Simulation summary

1. amorphous HfO2 with 6.7 OH per nm², reaction Hf(NMe2)4 → HfC8H24N4(H)* (in which the surface's O-H bond parts, with what it took from the surface in brackets; Hf(NMe2)4 = tetrakis(dimethylamido)hafnium) at a full inhibitor layer of 1,2-ethanedithiol (bound by ethanedithiol + OH* → C2H5S2* + H2O; 3.3 per nm²), less one molecule per cell,, 1.19 nm² cell: rev-vdW-DF2//r2SCAN+rVV10 (remark: not checked against measurements; from a constrained structure, not a true saddle; one patch of a glass that a learned potential made) transition-state energy (relative to the separated reactants) -1.08 eV